Task: estimate the r2SCAN+U result for LaScNpO6 (P-31c).
Answer: mean Bader charge (La) 2.28 e, mean Bader charge (Sc) 2.09 e, mean Bader charge (Np) 2.81 e and mean Bader charge (O) -1.20 e

Task: estimate the r2SCAN meta-GGA result for Pd12Cu3Ga (P4/mmm).
Answer: mean Bader charge (Pd) -0.14 e, mean Bader charge (Cu) 0.31 e and mean Bader charge (Ga) 0.71 e

Q: What does r2SCAN meta-GGA give for Tl3SrZn2F9 (P-3m1)?
A: The mean Bader charge (Tl) is 0.87 e, the mean Bader charge (Sr) is 1.70 e, the mean Bader charge (Zn) is 1.51 e and the mean Bader charge (F) is -0.82 e.

Q: What does r2SCAN meta-GGA give for Ca2Ni2RhGe2 (Pmma)?
A: The mean Bader charge (Ca) is 1.37 e, the mean Bader charge (Ni) is -0.41 e, the mean Bader charge (Rh) is -0.72 e and the mean Bader charge (Ge) is -0.60 e.

Task: estimate the r2SCAN meta-GGA result for MgRhZn2 (I4/mmm).
Answer: mean Bader charge (Mg) 1.60 e, mean Bader charge (Rh) -1.31 e and mean Bader charge (Zn) -0.14 e

Q: What does r2SCAN+rVV10 give for SbSe2 (P-3m1)?
A: The mean Bader charge (Sb) is 1.09 e and the mean Bader charge (Se) is -0.55 e.

Task: estimate the r2SCAN+U result for La2CuPtO6 (P21/m).
Answer: mean Bader charge (La) 2.16 e, mean Bader charge (Cu) 1.16 e, mean Bader charge (Pt) 1.55 e and mean Bader charge (O) -1.17 e

Task: estimate the r2SCAN+U result for CsRbNpCl6 (P-31c).
Answer: mean Bader charge (Cs) 0.90 e, mean Bader charge (Rb) 0.90 e, mean Bader charge (Np) 2.37 e and mean Bader charge (Cl) -0.69 e

Q: What does r2SCAN meta-GGA give for Ca3PtZn8 (R-3m)?
A: The mean Bader charge (Ca) is 1.35 e, the mean Bader charge (Pt) is -1.57 e and the mean Bader charge (Zn) is -0.31 e.

Q: What does r2SCAN+rVV10 give for Y2Sc4Se9 (P-3c1)?
A: The mean Bader charge (Y) is 1.97 e, the mean Bader charge (Sc) is 1.82 e and the mean Bader charge (Se) is -1.25 e.

Q: What does r2SCAN meta-GGA give for SrPtGaGe2 (I-4m2)?
A: The mean Bader charge (Sr) is 1.39 e, the mean Bader charge (Pt) is -1.06 e, the mean Bader charge (Ga) is 0.24 e and the mean Bader charge (Ge) is -0.29 e.

Q: What does r2SCAN+rVV10 give for Ba2RhZn (P63/mmc)?
A: The mean Bader charge (Ba) is 0.85 e, the mean Bader charge (Rh) is -1.33 e and the mean Bader charge (Zn) is -0.25 e.

Task: estimate the r2SCAN meta-GGA result for ZrTi2Al (P4/mmm).
Answer: mean Bader charge (Zr) 0.37 e, mean Bader charge (Ti) 0.48 e and mean Bader charge (Al) -1.33 e

Q: What does r2SCAN+U give for TiVMoO6 (P42nm)?
A: The mean Bader charge (Ti) is 2.41 e, the mean Bader charge (V) is 2.03 e, the mean Bader charge (Mo) is 2.67 e and the mean Bader charge (O) is -1.19 e.

Task: estimate the r2SCAN meta-GGA result for NaGaP (C2/m).
Answer: mean Bader charge (Na) 0.83 e, mean Bader charge (Ga) 0.53 e and mean Bader charge (P) -1.36 e

Task: estimate the r2SCAN meta-GGA result for Ac2PtO4 (Cmce).
Answer: mean Bader charge (Pt) 0.70 e, mean Bader charge (Ac) 2.24 e and mean Bader charge (O) -1.29 e

Q: What does r2SCAN meta-GGA give for La4PdS7 (C2/m)?
A: The mean Bader charge (La) is 1.93 e, the mean Bader charge (Pd) is 0.34 e and the mean Bader charge (S) is -1.15 e.

Q: What does r2SCAN+U give for ZnFe3O(PO4)3 (P21/m)?
A: The mean Bader charge (Zn) is 1.47 e, the mean Bader charge (Fe) is 2.00 e, the mean Bader charge (P) is 3.88 e and the mean Bader charge (O) is -1.47 e.

Task: estimate the r2SCAN+rVV10 result for Ca3Bi4 (Cmcm).
Answer: mean Bader charge (Ca) 1.38 e and mean Bader charge (Bi) -1.04 e

Q: What does r2SCAN meta-GGA give for Pd8Ga (I4/mmm)?
A: The mean Bader charge (Pd) is -0.09 e and the mean Bader charge (Ga) is 0.75 e.

Task: estimate the r2SCAN meta-GGA result for V8CN2 (C2/m).
Answer: mean Bader charge (V) 0.70 e, mean Bader charge (C) -1.98 e and mean Bader charge (N) -1.79 e

Task: estimate the r2SCAN+rVV10 result for Ba3La3YSe8 (R-3m).
Answer: mean Bader charge (Ba) 1.35 e, mean Bader charge (La) 1.74 e, mean Bader charge (Y) 1.94 e and mean Bader charge (Se) -1.40 e

Q: What does r2SCAN meta-GGA give for K2TlZn2F7 (I4/mmm)?
A: The mean Bader charge (K) is 0.89 e, the mean Bader charge (Tl) is 0.89 e, the mean Bader charge (Zn) is 1.51 e and the mean Bader charge (F) is -0.81 e.

Task: estimate the r2SCAN meta-GGA result for Sc4TaRh5 (P4/mmm).
Answer: mean Bader charge (Sc) 1.57 e, mean Bader charge (Ta) 1.33 e and mean Bader charge (Rh) -1.52 e